Calculated properties

Formula & Case & Theory & Remark & Result \\
\hline
a-As$_{2}$Se$_{3}$ & one CH4 molecule, at one cell's bottleneck, in a ring of 6 As and 5 Se atoms, centred 2.08 Å from the nearest atom of the undisturbed glass, closest contact H to As 2.60 Å & r2SCAN on r2SCAN+rVV10 geometries & not checked against measurements; a learned potential made the glass; one of the path's saddles is unconfirmed, so the barrier may be too low; a lower path may be missing & activation energy for permeation, from the gas phase to the top of the easiest path through the glass 1.53 eV; migration barrier from the lowest-energy site to the highest saddle point on the most favorable path through the glass 1.25 eV \\
a-TiSi$_{2}$O$_{6}$ & one Ar atom, at one cell's bottleneck, in a ring of 1 Ti, 7 Si and 8 O atoms, centred 1.75 Å from the nearest atom of the undisturbed glass, closest contact Ar to O 2.66 Å & r2SCAN+rVV10 & not checked against measurements; a learned potential made the glass & activation energy for permeation, from the gas phase to the top of the easiest path through the glass 1.20 eV; migration barrier from the lowest-energy site to the highest saddle point on the most favorable path through the glass 1.48 eV; ΔZPE (permeation barrier) 0.03 eV \\
a-MgAl$_{2}$O$_{4}$ & one He atom, at one cell's bottleneck, in a ring of 3 Al, 1 Mg and 4 O atoms, centred 1.67 Å from the nearest atom of the undisturbed glass, closest contact He to Al 2.06 Å & rev-vdW-DF2 on r2SCAN+rVV10 geometries & not checked against measurements; a learned potential made the glass & activation energy for permeation, from the gas phase to the top of the easiest path through the glass 1.45 eV; migration barrier from the lowest-energy site to the highest saddle point on the most favorable path through the glass 1.22 eV \\
a-Zr$_{2}$Al$_{2}$O$_{7}$ & one Ar atom, at one cell's bottleneck, in a ring of 4 Al, 1 Zr and 5 O atoms, centred 2.17 Å from the nearest atom of the undisturbed glass, closest contact Ar to O 2.39 Å & PBE0-D3(BJ) on r2SCAN+rVV10 geometries & not checked against measurements; a learned potential made the glass; bonds of the glass change; a lower path may be missing & activation energy for permeation, from the gas phase to the top of the easiest path through the glass 5.09 eV; migration barrier from the lowest-energy site to the highest saddle point on the most favorable path through the glass 4.02 eV \\
a-Na$_{2}$Si$_{2}$O$_{5}$ & one N2 molecule & r2SCAN+rVV10 & not checked against measurements; a learned potential made the glass; in some cells a lower path may be missing, or what the saddle joins is unconfirmed, or the barrier is only a lower bound for its path, or one of the path's saddles is unconfirmed, so the barrier may be too low & median of E$_{TS}$ − E$_{gas}$ for permeation over 5 cells (TS: highest point of the easiest path through the glass, gas: free-gas reference state) 1.39 eV; median ZPE-corrected permeation barrier over 5 cells, from the free gas to the highest point of the easiest path through the amorphous network 1.45 eV; activation energy for diffusion, from the most stable site to the top of the easiest path through the glass (median of 5 cells) 1.46 eV; median ZPE-corrected diffusion barrier over 5 cells, from the most stable site to the highest point of the easiest path through the amorphous network 1.47 eV \\
a-GeO$_{2}$ & one HF molecule, at the bottleneck in one periodic cell, closest contact 2.35 Å between H of the gas and O of the glass, opening centred 3.02 Å from the nearest atom of the undisturbed structure & rev-vdW-DF2 on r2SCAN+rVV10 geometries & not checked against measurements; a learned potential made the glass; a lower path may be missing & activation energy for permeation, from the gas phase to the top of the easiest path through the glass -0.23 eV; migration barrier from the lowest-energy site to the highest saddle point on the most favorable path through the glass 0.36 eV \\
borophosphosilicate glass with three B and two P to 14 Si (modelled as Si28B6P4O75) & one N2 molecule, at one cell's bottleneck, in a ring of 5 Si, 3 B, 2 P and 10 O atoms, centred 1.99 Å from the nearest atom of the undisturbed glass, closest contact N to B 2.56 Å & rev-vdW-DF2 on r2SCAN+rVV10 geometries & not checked against measurements; the glass is a bond-switching model & activation energy for permeation, from the gas phase to the top of the easiest path through the glass 1.14 eV; migration barrier from the lowest-energy site to the highest saddle point on the most favorable path through the glass 1.32 eV \\
a-ZrSiO$_{4}$ & one H2 molecule & rev-vdW-DF2 on r2SCAN+rVV10 geometries & not checked against measurements; a learned potential made the glass & median of E$_{TS}$ − E$_{gas}$ for permeation over 5 cells (TS: highest point of the easiest path through the glass, gas: free-gas reference state) 0.96 eV; activation energy for diffusion, from the most stable site to the top of the easiest path through the glass (median of 5 cells) 1.09 eV \\
a-Y$_{2}$O$_{3}$ & one N2 molecule, at the bottleneck in one periodic cell, closest contact 2.18 Å between N of the gas and O of the glass, opening centred 1.82 Å from the nearest atom of the undisturbed structure & rev-vdW-DF2 on r2SCAN+rVV10 geometries & not checked against measurements; a learned potential made the glass; bonds of the glass change; the gas is partly an ion, which semilocal DFT favours; a lower path may be missing & activation energy for permeation, from the gas phase to the top of the easiest path through the glass 3.21 eV; migration barrier from the lowest-energy site to the highest saddle point on the most favorable path through the glass 2.37 eV \\
amorphous SiO2 of ordinary density, built by bond switching & one HCl molecule, at one cell's bottleneck, in a ring of 7 Si and 7 O atoms, centred 2.36 Å from the nearest atom of the undisturbed glass, closest contact H to O 1.47 Å & r2SCAN+rVV10 & not checked against measurements; the glass is a bond-switching model & activation energy for permeation, from the gas phase to the top of the easiest path through the glass 0.97 eV; migration barrier from the lowest-energy site to the highest saddle point on the most favorable path through the glass 1.40 eV; ΔZPE (permeation barrier) 0.07 eV \\
a-MgSiO$_{3}$ & one Ne atom, at one cell's bottleneck, in a ring of 3 Mg, 3 Si and 6 O atoms, centred 1.6 Å from the nearest atom of the undisturbed glass, closest contact Ne to Mg 2.13 Å & r2SCAN on r2SCAN+rVV10 geometries & not checked against measurements; a learned potential made the glass & activation energy for permeation, from the gas phase to the top of the easiest path through the glass 2.03 eV; migration barrier from the lowest-energy site to the highest saddle point on the most favorable path through the glass 2.04 eV \\
borosilicate glass with four B to 15 Si (modelled as Si30B8O72) & one triplet O2 molecule, at one cell's bottleneck, in a ring of 7 Si, 3 B and 10 O atoms, centred 2.49 Å from the nearest atom of the undisturbed glass, closest contact O to O 2.65 Å & r2SCAN+rVV10 & not checked against measurements; the glass is a bond-switching model; the search can miss sites where the gas takes an electron or reacts & activation energy for permeation, from the gas phase to the top of the easiest path through the glass 0.12 eV; migration barrier from the lowest-energy site to the highest saddle point on the most favorable path through the glass 0.42 eV; ΔZPE (permeation barrier) 0.04 eV \\
glassy SiO_x at x = 1.5 (Si$_{44}$O$_{66}$ structural model) & one NH3 molecule & PBE0-D3(BJ) on r2SCAN+rVV10 geometries & not checked against measurements; the glass is a bond-switching model; for the intact gas, which may also react with the glass; in some cells a lower path may be missing, or the gas only turns or shifts at the saddle, or one of the path's saddles is unconfirmed, so the barrier may be too low & median of E$_{TS}$ − E$_{gas}$ for permeation over 5 cells (TS: highest point of the easiest path through the glass, gas: free-gas reference state) 0.72 eV; activation energy for diffusion, from the most stable site to the top of the easiest path through the glass (median of 5 cells) 1.40 eV \\
a-TiO$_{2}$ & one N2 molecule, at one cell's bottleneck, in a ring of 5 Ti and 5 O atoms, centred 1.59 Å from the nearest atom of the undisturbed glass, closest contact N to O 2.25 Å & r2SCAN on r2SCAN+rVV10 geometries & not checked against measurements; a learned potential made the glass; bonds of the glass change & activation energy for permeation, from the gas phase to the top of the easiest path through the glass 3.57 eV; migration barrier from the lowest-energy site to the highest saddle point on the most favorable path through the glass 2.89 eV \\
a-GeSe$_{2}$ & one HCl molecule, at the bottleneck in one periodic cell, closest contact 2.04 Å between H of the gas and Se of the glass, opening centred 2.19 Å from the nearest atom of the undisturbed structure & PBE0-D3(BJ) on r2SCAN+rVV10 geometries & not checked against measurements; a learned potential made the glass & activation energy for permeation, from the gas phase to the top of the easiest path through the glass 0.22 eV; migration barrier from the lowest-energy site to the highest saddle point on the most favorable path through the glass 0.71 eV \\
organosilicate glass (SiCOH) with one methyl group to each Si (modelled as Si22C22O33H66) & one Cl2 molecule & r2SCAN+rVV10 & not checked against measurements; the glass is a bond-switching model; for the intact gas, which may also react with the glass; in some cells what the saddle joins is unconfirmed, or the barrier is only a lower bound for its path, or a lower path may be missing, or one of the path's saddles is unconfirmed, so the barrier may be too low, or the top is approximate, as no saddle converged & median of E$_{TS}$ − E$_{gas}$ for permeation over 5 cells (TS: highest point of the easiest path through the glass, gas: free-gas reference state) 0.35 eV; median ZPE-corrected permeation barrier over 5 cells, from the free gas to the highest point of the easiest path through the amorphous network 0.38 eV; activation energy for diffusion, from the most stable site to the top of the easiest path through the glass (median of 5 cells) 0.85 eV; median ZPE-corrected diffusion barrier over 5 cells, from the most stable site to the highest point of the easiest path through the amorphous network 0.86 eV \\